DFT results

compound  symmetry  case  theory  remark  surface energy per unit area [J/m^2]
rubidium superoxide(010) slab  C2/c, #15  thickness t = 4.5 Å  r2SCAN+D3(BJ)  -  0.34
Hf2CN4(10-11) slab  P-3m1, #164  thickness t = 5.7 Å  r2SCAN  -  0.96
Co3Nb2Ge(10-10) slab  P63/mmc, #194  thickness t = 4.2 Å  r2SCAN  -  2.87
ZnCdO2(010) slab  Pna21, #33  thickness t = 6.9 Å  r2SCAN+D3(BJ)-ATM  -  1.15
RhYGe(110) slab  Pnma, #62  thickness t = 7.2 Å  r2SCAN+SOC  doubtful: it includes the strain energy of another functional's geometry  1.74
AlAg4La5(110) slab  P4/mmm, #123  thickness t = 10.6 Å  r2SCAN+SOC  doubtful: it includes the strain energy of another functional's geometry  0.83
double perovskite NbLa2LiO6(010) slab  -  thickness t = 8.6 Å  HISS  doubtful: it includes the strain energy of another functional's geometry  1.09
BaSI(010) slab  C2/m, #12  thickness t = 12.7 Å  HSEsol+SOC  doubtful: it includes the strain energy of another functional's geometry  0.28
Ni4Co3V(100) slab  I4/mmm, #139  thickness t = 6.9 Å  PBEsol  doubtful  2.88
LaBS3(100) slab  P21/m, #11  thickness t = 10.0 Å  HSE06  -  0.18
YGe2NbO6(010) slab  Amm2, #38  thickness t = 9.3 Å  r2SCAN+D3(BJ)-ATM  -  0.73
InCdSbS(11-20) slab  R3m, #160  thickness t = 8.8 Å  r2SCAN  -  0.32
monoclinic germanium oxide(001) slab  P21/c, #14  thickness t = 7.0 Å  MS-B86bl  doubtful: it includes the strain energy of another functional's geometry  0.83
CoSb2-type iridium pernitride(010) slab  -  thickness t = 9.8 Å  TPSS  doubtful: it includes the strain energy of another functional's geometry  2.37
InPd3(100) slab  Pmmn, #59  thickness t = 4.6 Å  r2SCAN+SOC  -  1.31
PdTl2F6  P-3m1  (10-10) surface, 10.2 Å film  r2SCAN+SOC  -  0.19
Sr2AsI(11-20) slab  R-3m, #166  thickness t = 13.7 Å  PET-OMAD-S (machine-learned potential)  -  0.61
BiSnAu2(11-20) slab  P-6m2, #187  thickness t = 8.9 Å  HSE06  doubtful: it includes the strain energy of another functional's geometry  0.55
Al2AsBi(110) slab  I-42d, #122  thickness t = 6.4 Å  MS0  doubtful: it includes the strain energy of another functional's geometry  0.70
Pt2HfMgSr(100) slab  I-4m2, #119  thickness t = 6.5 Å  LDA  doubtful: it includes the strain energy of another functional's geometry  1.48
Ga2In2IrSr(001) slab  Pmma, #51  thickness t = 7.3 Å  PET-OMat-S (machine-learned potential)  -  0.57
Ni2Co6Fe(110) slab  Immm, #71  thickness t = 9.3 Å  r2SCAN  -  2.62
La2NiGa6  Fm-3m  (111) surface, 5.1 Å film  SevenNet-0 (machine-learned potential)  -  0.84
AsTe2  P-3m1  (10-10) surface, 14.3 Å film  HSE06  doubtful: it includes the strain energy of another functional's geometry  0.08